Hf2S (P63/mmc), +2.4% biaxial strain in the (10-10) plane by r²SCAN => average volume per atom 20 Å^3/atom
trigonal Pt₂Rh (P3̄m1) by PBEsol+DMFT => largest long-lived d-shell local moment in the paramagnetic state 0.241 μB, highest instantaneous on-site magnetic moment of the d electrons 1.307 μB, effective mass enhancement 1.128
trigonal Zn₂CsRbP₂ (P3̄m1) by GGA-PBEsol => elastic stiffness c13 9.95 GPa, elastic stiffness c33 60.88 GPa, elastic stiffness c44 16.79 GPa, ν_H 0.221, polycrystalline longitudinal sound velocity 4.169 km s⁻¹, aggregate shear-wave velocity V_S 2.495 km s⁻¹
rhombohedral AlNb₂C (R3̄m), biaxial ε_∥ = +1.5%, (0001) plane by GGA-PBEsol => average volume per atom 15 Å^3/atom